Calculated properties

Calculations on the gas-phase dissociative ionization e⁻ + P(NMe2)2 → P(NMe2)⁺ + NMe2 + 2 e⁻ with ωB97M-V//ωB97X-D3(BJ) (remark: not checked against measurements) yield a thermodynamic threshold (T = 0 K) of 9.60 eV.

Calculations on the gas-phase dissociative ionization e⁻ + AlH2(nBu) → AlH2 + nBu⁺ (rearranged) + 2 e⁻ with PBE0-D3(BJ)//ωB97X-D3(BJ) (remark: not checked against measurements) yield a thermodynamic threshold (T = 0 K) of 10.22 eV.

With CCSD(T)//ωB97X-D3(BJ), we obtain for the gas-phase dissociative electron attachment e⁻ + SiF(OMe) → SiF + OCH3⁻ (remark: not checked against measurements) a thermodynamic threshold (T = 0 K) of 3.48 eV.

With CCSD(T)//ωB97X-D3(BJ), we obtain for the dissociative attachment process e + SiCl$_{2}$I$_{2}$ → Cl + SiClI$_{2}$⁻ in the gas phase (remark: not checked against measurements) a thermodynamic threshold (T = 0 K) of 1.23 eV.

Calculations on gas-phase InF$_{3}$⁺ production via e⁻ + InF$_{3}$(CO) → InF$_{3}$⁺ + CO + 2e⁻ with CCSD(T)//ωB97X-D3(BJ) (remark: not checked against measurements) yield a thermodynamic threshold (T = 0 K) of 13.73 eV.

With CCSD(T)//ωB97X-D3(BJ), we obtain for the gas-phase dissociative electron attachment e⁻ + GeI → Ge⁻ + I (remark: not checked against measurements) a thermodynamic threshold (T = 0 K) of 1.50 eV.

With CCSD(T)//ωB97X-D3(BJ), we obtain for the gas-phase dissociative ionization e⁻ + PH2(NEtMe) → PH(NEtMe)⁺ + H + 2 e⁻ (remark: not checked against measurements) a thermodynamic threshold (T = 0 K) of 9.65 eV.

With CCSD(T)//ωB97X-D3(BJ), we obtain for dissociative electron ionisation of an isolated CrO$_{2}$F$_{2}$ molecule into CrO$_{2}$F⁺, atomic fluorine and 2 outgoing electrons (remark: not checked against measurements; some of this molecule's thresholds have a large triples correction) a thermodynamic threshold (T = 0 K) of 15.27 eV.

With B2GP-PLYP-D3(BJ)//ωB97X-D3(BJ), we obtain for the dissociative (e,2e) reaction of gas-phase CaF leading to F⁺ and atomic Ca (remark: not checked against measurements) a thermodynamic threshold (T = 0 K) of 22.77 eV.

Calculations on the gas-phase dissociative ionization e⁻ + Co(OMe)2 → Co(OMe)⁺ + OCH3 + 2 e⁻ with CCSD(T)//ωB97X-D3(BJ) (remark: not checked against measurements) yield a thermodynamic threshold (T = 0 K) of 11.74 eV.

Calculations on the gas-phase ion-pair formation e⁻ + WO2S → WO2⁺ + S⁻ + e⁻ with B2GP-PLYP-D3(BJ)//ωB97X-D3(BJ) (remark: not checked against measurements) yield a thermodynamic threshold (T = 0 K) of 11.23 eV.

With PBE0-D3(BJ)//ωB97X-D3(BJ), we obtain for the gas-phase dissociative ionization e⁻ + Ni(CO)(CNMe) → Ni(CNMe)⁺ + CO + 2 e⁻ (CNMe: methyl isocyanide) (remark: not checked against measurements) a thermodynamic threshold (T = 0 K) of 8.08 eV.

Calculations on dissociative electron attachment to gas-phase GaF$_{2}$(NH$_{2}$) producing GaF$_{2}$⁻ and NH$_{2}$ with B2GP-PLYP-D3(BJ)//ωB97X-D3(BJ) (remark: not checked against measurements) yield a thermodynamic threshold (T = 0 K) of 0.88 eV.

Calculations on electron ionization of gaseous C$_{2}$H$_{3}$Cl with neutral loss of CHCl to leave CH$_{2}$⁺ and 2 free electrons (parent molecule: chloroethylene) with ωB97M-V//ωB97X-D3(BJ) (remark: a ground state's spin is unsure) yield a thermodynamic threshold (T = 0 K) of 17.30 eV.

Calculations on the gas-phase ion-pair formation e⁻ + Si(NHtBu) → Si⁻ + NHtBu⁺ (rearranged) + e⁻ with PBE0-D3(BJ)//ωB97X-D3(BJ) (remark: not checked against measurements) yield a thermodynamic threshold (T = 0 K) of 7.64 eV.

Calculations on the gas-phase dissociative ionization e⁻ + Ru(O2CH)3 → Ru(O2CH)2⁺ + O2CH + 2 e⁻ with r2SCAN-D4//ωB97X-D3(BJ) (remark: not checked against measurements) yield a thermodynamic threshold (T = 0 K) of 11.71 eV.